Q: What does DFT-PBEsol give for Ca diffusion along the Rh(111)/Al-terminated α-Al2O3(0001) coincidence interface (3:1 heterointerface supercell, azimuthal angle 30°, misfit strain of -2.2% and -2.2% accommodated in Al2O3) (remark: the same calculation in r2SCAN missed its lab check; an idealized interface; the cell's two interfaces act on each other across the thin layer)?
A: The E_seg relative to the most stable bulk Rh site (negative = bound) is -2.03 eV.

Task: estimate the DFT-PBEsol result for C diffusion along the coincidence interface of Rh(111) with Ta-terminated WC-type TaN(0001) (matched at 16:13 surface cells, rotated by 13.9°, TaN strained by 1.5% and 1.5%) (remark: the same calculation in r2SCAN missed its lab check; an idealized interface; metastable, as the host can rebuild around the defect).
Answer: E_seg relative to the most stable bulk Rh site (negative = bound) -0.71 eV

Task: estimate the DFT-PBEsol result for O at the Σ5 (001) twist grain boundary in fcc Rh (1.38 solute atoms per nm²) (remark: the same calculation in r2SCAN missed its lab check).
Answer: segregation energy at the most favorable segregation site, referenced to the lowest-energy bulk Rh site (negative means segregation is favorable) -1.49 eV

Task: estimate the RPBE result for Cu interface diffusion at the Rh(111) ∥ α-quartz SiO2(0001) CSL interface (O-terminated) (13:4 heterointerface supercell, azimuthal angle 13.9°, misfit strain of -1.5% and -1.5% accommodated in SiO2) (remark: the same calculation in r2SCAN missed its lab check; an idealized interface).
Answer: E_seg relative to the most stable bulk Rh site (negative = bound) -0.63 eV